DFT results

We ran DFT (r2SCAN) on an Au(i) center in monoclinic hafnium oxide (space group P2_1/c) (total magnetic moment 1 μB for q = 0 and 0 μB for q = -1) (remark: one charge is never the lowest (negative U); the host also self-traps holes; such energies were too low in their lab check) and found that its vertical optical emission energy, defect to valence band, charge -1 before capture is 1.22 eV and its vertical absorption energy for exciting a valence band electron to the defect at charge 0 is 3.86 eV.